Simulation summary

Formula & System & Functional & Remark & Result \\
\hline
N in place of one Si atom 4.4 Å below the Si-terminated tetragonal MoSi2(112) surface & N relaxes off the site & RPBE on rescaled rev-vdW-DF2 geometries & the same calculation in rev-vdW-DF2 missed its lab check on pure metals & formation energy of substitutional N at the Si site relative to NH3(g) − 3/2 H2(g) and Si(s) 4.34 eV \\
amorphous HfO2 with 6.7 OH per nm² & C atom (bonded to 2 O and C) of intact adsorbed tBuCOOH, coverage 0.84 per nm² & r2SCAN+rVV10 & one small patch, and a learned potential made the glass; at best metastable, as a reacted form is lower & shortest C–O bond 1.24 Å; longest C–O bond length 1.30 Å; C–C bond length 1.52 Å; vertical position with respect to the top non-H surface atom prior to adsorption -0.7 Å \\